First-principles data

rVV10 predicts that substitutional Bi on the Sn site in rhombohedral SnPbSeTe (space group R3m) (1 in 7) has a calculated widest gap near the Fermi level of 0.278 eV and a calculated gap between filled and empty levels of 0.000 eV.